According to PBE0-D3(BJ)//ωB97X-D3(BJ), the gas-phase formation of Al(CH₃)ClF and SiF₃CH₃ from Al(CH₃)₂Cl and SiF₄ via ligand exchange (remark: not checked against measurements) has an enthalpy of activation at 298 K (singlet pathway, from separated reactants) of 35.4 kJ mol⁻¹.

At the ωB97M-V//ωB97X-D3(BJ) level, the homogeneous gas-phase protolytic reaction between SiI₂(CH₃)₂ and HI producing SiI₃CH₃ and CH₄ (remark: this method missed its lab check on activation energies) shows an enthalpy of activation at 298 K (singlet pathway, from separated reactants) of 189.2 kJ mol⁻¹.

According to PW6B95-D3(BJ)//ωB97X-D3(BJ), the homogeneous gas-phase protolytic reaction between GeH₄ and CH₃CH(CH₃)OH producing GeH₃OCH(CH₃)₂ and H₂ (remark: the same calculation in ωB97M-V missed its lab check on activation energies) has an enthalpy of activation at 298 K (singlet pathway, from separated reactants) of 174.9 kJ mol⁻¹.

According to r2SCAN-D4//ωB97X-D3(BJ), the gas-phase silylation Pt(MeCp)(CH3)3 + Si2Cl6 → Pt(SiCl3)(MeCp)(CH3)2 + SiCl3CH3 (remark: not checked against measurements; part of the path wasn't followed, so the barrier may be higher; a far lower saddle may exist) has an enthalpy of activation at 298 K (singlet pathway, from separated reactants) of 205.8 kJ mol⁻¹.

At the ωB97M-V//ωB97X-D3(BJ) level, the gas-phase oxygen transfer Pt(acac)2 + N2O → PtO(acac)2 + N2 (acac: acetylacetonate) (remark: this method missed its lab check on activation energies; a far lower saddle may exist) shows an enthalpy of activation at 298 K (singlet pathway, from separated reactants) of 191.5 kJ mol⁻¹.

At the CCSD(T)//ωB97X-D3(BJ) level, the homogeneous gas-phase protolytic reaction between RuO(OH)₂F₂ and H₂O producing RuO(OH)₃F and HF (remark: the same calculation in ωB97M-V missed its lab check on activation energies; its basis overbinds saddles with such heavy atoms, so the barrier is probably too low) shows an enthalpy of activation at 298 K (singlet pathway, from separated reactants) of 12.0 kJ mol⁻¹.

At the PBE0-D3(BJ)//ωB97X-D3(BJ) level, the gas-phase formation of SiHI₂CH₃ and GaH(CH₃)₂ from SiH₂I₂ and Ga(CH₃)₃ via ligand exchange (remark: not checked against measurements) shows an enthalpy of activation at 298 K (singlet pathway, from separated reactants) of 66.7 kJ mol⁻¹.

At the r2SCAN-D4//ωB97X-D3(BJ) level, the abstraction Ta(CH₃O)₅(g) + O(g) → Ta(CH₃O)₄(HCHO)(g) + OH(g) (remark: the same calculation in ωB97M-V missed its lab check on activation energies; the saddle lies below the separated products) shows a ΔH‡ (298 K, triplet path, vs. separated reactants) of -111.2 kJ mol⁻¹.

At the ωB97M-V//ωB97X-D3(BJ) level, the gas-phase silylation Al(N(CH3)2)3 + Si2H6 → Al(N(CH3)2)2(SiH3) + SiH3N(CH3)2 (remark: not checked against measurements) shows an enthalpy of activation at 298 K (singlet pathway, from separated reactants) of 50.3 kJ mol⁻¹.

At the r2SCAN-D4//ωB97X-D3(BJ) level, the gas-phase abstraction Ni(dmap)2 + CH3 → Ni(CH3N(CH2)CH2CH(CH3)O)(dmap) + CH4 (dmap: 1-dimethylamino-2-propoxide) (remark: the same calculation in ωB97M-V missed its lab check on activation energies; spin-contaminated) shows an activation enthalpy ΔH‡ at 298 K for the doublet pathway from isolated reactants of 25.8 kJ mol⁻¹.

At the ωB97M-V//ωB97X-D3(BJ) level, the gas-phase protolysis MoH2Cp2 + CH3CH2OH → MoH(CH3CH2O)Cp2 + H2 (remark: this method missed its lab check on activation energies) shows an enthalpy of activation at 298 K (singlet pathway, from separated reactants) of 229.2 kJ mol⁻¹.

At the PBE0-D3(BJ)//ωB97X-D3(BJ) level, the insertion reaction RhH(CO)₄ + SiCl₂ → Rh(SiHCl₂)(CO)₄ in the gas phase (remark: the same calculation in ωB97M-V missed its lab check on activation energies) shows an enthalpy of activation at 298 K (singlet pathway, from separated reactants) of 36.2 kJ mol⁻¹.

According to PW6B95-D3(BJ)//ωB97X-D3(BJ), the gas-phase oxygen transfer Ir(EtCp)(CO) + N2O → IrO(EtCp)(CO) + N2 (remark: the same calculation in ωB97M-V missed its lab check on activation energies; strong spin-orbit coupling is left out; a far lower saddle may exist) has a ΔH‡ (298 K, triplet path, vs. separated reactants) of 46.2 kJ mol⁻¹.

According to r2SCAN-D4//ωB97X-D3(BJ), the gas-phase protolysis SiH(N(CH3)2)3 + CH3OH → Si(N(CH3)2)3(OCH3) + H2 (remark: the same calculation in ωB97M-V missed its lab check on activation energies) has an enthalpy of activation at 298 K (singlet pathway, from separated reactants) of 110.7 kJ mol⁻¹.

At the PBE0-D3(BJ)//ωB97X-D3(BJ) level, the abstraction reaction Si(OCH₃)₄ + NH₂ → Si(OCH₂)(OCH₃)₃ + NH₃ in the gas phase (remark: the same calculation in ωB97M-V missed its lab check on activation energies) shows an activation enthalpy ΔH‡ at 298 K for the doublet pathway from isolated reactants of 6.5 kJ mol⁻¹.

At the PBE0-D3(BJ)//ωB97X-D3(BJ) level, the gas-phase protolysis WCl6 + PH3 → W(PH2)Cl5 + HCl (remark: the same calculation in ωB97M-V missed its lab check on activation energies) shows an enthalpy of activation at 298 K (singlet pathway, from separated reactants) of 110.7 kJ mol⁻¹.

According to ωB97M-V//ωB97X-D3(BJ), the homogeneous gas-phase protolytic reaction between Ta(CH₃O)₃F₂ and CH₃OH producing Ta(CH₃O)₄F and HF (remark: this method missed its lab check on activation energies; the saddle lies below the separated products; a lower saddle may exist) has an enthalpy of activation at 298 K (singlet pathway, from separated reactants) of 4.0 kJ mol⁻¹.

At the ωB97M-V//ωB97X-D3(BJ) (ωB97X-V for some structures) level, the homogeneous gas-phase protolytic reaction between WCl₆ and CH₃SH producing W(CH₃S)Cl₅ and HCl (remark: this method missed its lab check on activation energies) shows an enthalpy of activation at 298 K (singlet pathway, from separated reactants) of 80.5 kJ mol⁻¹.

At the r2SCAN-D4//ωB97X-D3(BJ) level, the gas-phase protolysis ScCp2Cl + HCOOH → Sc(HCOO)CpCl + CpH (remark: the same calculation in ωB97M-V missed its lab check on activation energies) shows an enthalpy of activation at 298 K (singlet pathway, from separated reactants) of -39.8 kJ mol⁻¹.

At the PW6B95-D3(BJ)//ωB97X-D3(BJ) level, the homogeneous gas-phase protolytic reaction between Ti(OH)Br₃ and H₂O producing Ti(OH)₂Br₂ and HBr (remark: the same calculation in ωB97M-V missed its lab check on activation energies) shows an enthalpy of activation at 298 K (singlet pathway, from separated reactants) of 36.9 kJ mol⁻¹.

According to r2SCAN-D4//ωB97X-D3(BJ), the homogeneous gas-phase protolytic reaction between AlF₂I and HI producing AlFI₂ and HF (remark: the same calculation in ωB97M-V missed its lab check on activation energies; the saddle lies below the separated products) has an enthalpy of activation at 298 K (singlet pathway, from separated reactants) of -16.2 kJ mol⁻¹.

According to ωB97M(2)//PBE0-D3(BJ), the gas-phase reaction CF2C(OH)CHC(CF3)OH → CF2CCHC(CF3)O + H2O (remark: the same calculation in ωB97M-V missed its lab check on main-group barriers) has a ΔH‡_298 (single step) of 185.1 kJ mol⁻¹.

At the ωB97M-V//ωB97X-D3(BJ) level, the gas-phase reaction of (1,3-butadiene)(cyclopentadienyl)rhodium with HI to form Rh(CH₂CHCHCH₂)I and cyclopentadiene (remark: this method missed its lab check on activation energies; the saddle lies below the separated products) shows an enthalpy of activation at 298 K (singlet pathway, from separated reactants) of 66.8 kJ mol⁻¹.

According to PBE0-D3(BJ)//ωB97X-D3(BJ), the gas-phase protolysis MoCp2Cl2 + HCl → MoCpCl3 + CpH (remark: the same calculation in ωB97M-V missed its lab check on activation energies; part of the path wasn't followed, so the barrier may be higher) has a ΔH‡ (298 K, triplet path, vs. separated reactants) of 101.1 kJ mol⁻¹.